First-principles data

compound & case & theory & remark & distance between the attacked Si and the leaving O [angstrom] & Si–O distance (attacked atom to the molecule's O) [angstrom] & r(O_mol···H_transferred) [angstrom] & distance of the transferred hydrogen atom from the leaving oxygen atom [angstrom] \\
\hline
porous organosilicate glass (SiCOH) with a CH3:Si ratio of 2:3 (Si27C18O45H54 model) & reaction Si-O + H2O → Si-OH + H-O of one molecule with one Si-O bond, at one 1.61 Å bond picked for a low transition state, with the attacked Si bonded to 4 O, and the leaving O to 2 Si at an angle of 133° to the bond, with the molecule beside it, before it reacts & r²SCAN+rVV10 & the glass is a bond-switching model & 1.62 & 3.99 & 0.97 & 2.14 \\